First-principles data

At the DFT (PBEsol) level, Ba7Y3O2 (space group Cmmm, No. 65) shows a density of 4.935 g/cm³, a mean distance to the nearest neighbour of 2.948 Å, a lattice constant a of 5.436 Å, a lattice constant b of 27.98 Å, a lattice constant c of 5.577 Å and a mean distance from the Y site to its 12 nearest neighbours of 3.915 Å.